* NaRhF6 (space group R-3): LDA V/N 11.5 Å³/atom
* Rb2MgSnSe4 (space group I-4): r²SCAN V/N 33.5 Å³/atom
* BiIn4Sb3 (space group I4mm), at 2 GPa: PBEsol V/N 26.8 Å³/atom
* MgRhZn (space group Amm2): HSE06 V/N 14.7 Å³/atom
* Ag2IrTi (space group P4/mmm): PET-OMat-S (machine-learned potential) V/N 16.2 Å³/atom
* ordered In0.125Ga0.5Al0.375N (space group R3m): PET-OMat-S (machine-learned potential) V/N 11.8 Å³/atom
* ZnTeO4 (space group P2/c): PET-OMat-S+D3(BJ) (machine-learned potential) V/N 11.4 Å³/atom
* Mg2RaSeS2 (space group Immm): HSE06 V/N 24.9 Å³/atom
* Sn2Cu (space group Fm-3m): r²SCAN+rVV10 V/N 21.9 Å³/atom
* Sc2CuLiSe4 (space group I-42m): r²SCAN V/N 25.2 Å³/atom
* ordered Sc0.5Al0.5N (space group R-3m), at 5 GPa: r²SCAN V/N 9.7 Å³/atom
* PbSnCu4S6 (space group Cm): r²SCAN V/N 20.6 Å³/atom
* Cu4Mg2Ca (space group I4/mmm): PET-OMAD-S (machine-learned potential) V/N 16.5 Å³/atom
* Pd2Fe2Cr (space group I4/mmm): optB88-vdW (remark: doubtful) V/N 13.0 Å³/atom
* MnCr2Ti (space group F-43m): BEEF-vdW V/N 12.3 Å³/atom
* AgIrTe4 (space group P2/m), at 1 GPa: r²SCAN V/N 26.6 Å³/atom